First-principles data

Task: estimate the r²SCAN result for interstitial O paired with Si substituting for Mo in molybdenum (space group Im$\bar{3}$m) (supercell of 108 sites, d$_{pair}$ = 1.73 Å, no host neighbors in common, CN(O–Mo) = 5) (remark: not checked against measurements; the interaction reaches far, so further shells and periodic images may matter).
Answer: E$_{bind}$ (> 0 attractive, < 0 repulsive) 0.871 eV

Q: What does RPBE on rescaled r2SCAN geometries give for the Si-O pair (Si on Ru's site and interstitial O) in Ru (space group P63/mmc) (96-site supercell, 2.94 Å apart, sharing 3 host neighbours, O beside 4 Ru) (remark: not checked against measurements)?
A: The E$_{bind}$ (> 0 attractive, < 0 repulsive) is -0.200 eV.

Task: estimate the RPBE on rescaled r2SCAN geometries result for the C_i-H_i defect pair in elemental rhodium (space group Fm$\bar{3}$m) (108-site cell, pair separation 2.77 Å, 2 common host neighbours, C with 6 and H with 6 Rh neighbours) (remark: not checked against measurements).
Answer: E$_{bind}$ (> 0 attractive, < 0 repulsive) -0.020 eV

Q: What does RPBE on rescaled r2SCAN geometries give for the C-H pair (interstitial C and interstitial H) in RuAl (space group Pm-3m) (CsCl type structure, 108-site supercell, 1.99 Å apart, sharing 3 host neighbours, C beside 2 Al and 4 Ru, H beside 2 Al and 2 Ru) (remark: not checked against measurements)?
A: The E$_{bind}$ (> 0 attractive, < 0 repulsive) is -0.649 eV.

Task: estimate the r²SCAN result for the Mn-P pair (Mn on Cu's site and P on Cu's site) in Cu (space group Fm-3m) (108-site supercell, 4.41 Å apart, on lattice sites 4.37 Å apart, sharing 2 host neighbours) (remark: this method missed its lab check on indium's pairs in Cu and Ag).
Answer: E$_{bind}$ (> 0 attractive, < 0 repulsive) 0.003 eV

Task: estimate the PBEsol on rescaled r2SCAN geometries result for the C_i-H_i defect pair in cobalt metal (space group Fm$\bar{3}$m) (108-site cell, pair separation 2.54 Å, 2 common host neighbours, C with 6 and H with 6 Co neighbours) (remark: not checked against measurements).
Answer: E$_{bind}$ (> 0 attractive, < 0 repulsive) 0.015 eV

Q: What does RPBE on r2SCAN+rVV10 geometries give for single Cd atom on freestanding 1T-TiS$_{2}$ monolayer with one S vacancy in the top S layer (remark: the same calculation in r2SCAN+rVV10 missed its lab check)?
A: The E$_{b}$ at the lowest-energy site, relative to the free atom (positive = bound) is 0.25 eV, the saddle-point energy for permeation relative to the free atom is 2.01 eV, the energy of the lowest-energy site referenced to the adatom on the pristine sheet is -0.38 eV and the energy change from an adatom on the pristine sheet to the transition state for crossing the sheet is 1.87 eV.

Q: What does RPBE on r2SCAN+rVV10 geometries give for Cs adatom on a free-standing GaSe monolayer containing a single top-layer Se vacancy (remark: the same calculation in r2SCAN+rVV10 missed its lab check)?
A: The E$_{b}$ at the lowest-energy site, relative to the free atom (positive = bound) is 1.87 eV and the energy of the lowest-energy site referenced to the adatom on the pristine sheet is -0.95 eV.

Task: estimate the rev-vdW-DF2 on r2SCAN+rVV10 geometries result for single Pb atom on freestanding 1T-TiS$_{2}$ monolayer with one S vacancy in the top S layer (remark: the same calculation in r2SCAN+rVV10 missed its lab check).
Answer: E$_{b}$ at the lowest-energy site, relative to the free atom (positive = bound) 3.31 eV, saddle-point energy for permeation relative to the free atom 0.28 eV, energy of the lowest-energy site referenced to the adatom on the pristine sheet 0.09 eV and energy change from an adatom on the pristine sheet to the transition state for crossing the sheet 3.68 eV

Q: What does RPBE on rescaled r2SCAN geometries give for the Ti-H pair (Ti on Al's site and interstitial H) in Al (space group Fm-3m) (108-site supercell, 3.42 Å apart, sharing 2 host neighbours, H beside 4 Al) (remark: not checked against measurements; may not be converged with the k-mesh)?
A: The E$_{bind}$ (> 0 attractive, < 0 repulsive) is 0.033 eV.